Calculated properties

DFT-PBEsol predicts that In5N2P3 [Cm] (-2% biaxial strain in the (11-20) plane) has a density of states N(E) averaged over approximately EF ± 0.2 eV of 0.081 states/eV per atom, an energy relative to the unstrained structure of 7.781 meV atom⁻¹ and an average in-plane normal stress (+ tensile, − compressive) of -3.022 GPa.
DFT-PBEsol gives Ni3Cu4 [C2/m] (+0.5% uniaxial strain along [010]) a largest local magnetic moment (spin contribution) of 0.116 Bohr magnetons, an energy relative to the unstrained structure of 0.121 meV atom⁻¹ and a uniaxial stress σ (positive in tension) of 0.984 GPa.
PET-OMat-S (machine-learned potential) predicts that RuCoSi2 [P2_1] has a cell volume per atom of 12.1 Å³/atom.
PET-OMAD-S (machine-learned potential) predicts that HfTi2W3N6 [P3m1] (+1% biaxial strain in the (0001) plane) has an energy relative to the unstrained structure of 3.235 meV atom⁻¹ and an average in-plane normal stress (+ tensile, − compressive) of 5.018 GPa.
DFT-PBEsol gives KBi4O6I [P6/mmm] a cell volume per atom of 25.3 Å³/atom.
PBE+D3(BJ) predicts that ordered W0.5Mo0.5Se2 [P-3m1] has a cell volume per atom of 19.8 Å³/atom.
TPSS predicts that HfTa2NbN4 [Cmmm] (at 6 GPa) has a density of states N(E) averaged over approximately EF ± 0.2 eV of 0.374 states/eV per atom.
DFT-PBEsol predicts that SiO2 [C222_1] has a theoretical bandgap energy of 5.59 eV. In experiments on SiO2 (hexagonal, P3121), the band gap is 8.9 eV (direct).
DFT-r2SCAN gives RuPdGe2 [Pmn2_1] (+1.5% biaxial strain in the (100) plane) a cell volume per atom of 15.5 Å³/atom.
MACE-MPA-0 (machine-learned potential) predicts that HfZrNbN3 [I4mm] has a VRH shear modulus G of 114.4 GPa, an E_VRH of 302.1 GPa, an elastic constant C11 of 454.2 GPa, an elastic constant C12 of 259.4 GPa, an elastic constant C13 of 162.8 GPa and an elastic constant C33 of 452.7 GPa.
PBE+D3(BJ) predicts that YCl [R-3m] has an enthalpy of formation of -1.56 eV atom⁻¹.
DFT-r2SCAN gives M'-LuTaO4 (+0.5% uniaxial strain along [010]) a largest Ta–ligand distance in the first coordination shell of 2.203 Å and a mean transverse strain ε_trans of -0.091 %.
DFT-PBE predicts that RuCo2NiSi8 [P2/m] (-0.5% biaxial strain in the (001) plane) has a density of states N(E) averaged over approximately EF ± 0.4 eV of 0.339 states/eV per atom.
DFT-PBEsol gives Mn2PBr [R3m] (at 2 GPa) (remark: not the ground state) a theoretical bandgap energy of 0.00 eV.
DFT-PBE predicts that AsAlO3 [R3m] has an enthalpy of formation of -1.96 eV atom⁻¹.
PET-MAD-S 1.6+D3(BJ) (machine-learned potential) predicts that In5Ga3Se6S2 [P3m1] (remark: without LO-TO splitting) has a highest optical phonon frequency at Γ of 294 cm^-1.